DFT-PBEsol run on Cs2CdS2 in #72, biaxially strained by +1.6% in the (010) plane finished: volume = 34 Å³/atom
optB88-vdW run on IrRuCu2Al4 in #156 (remark: doubtful: it includes the strain energy of another functional's geometry) finished: energy of formation = -0.4 eV/atom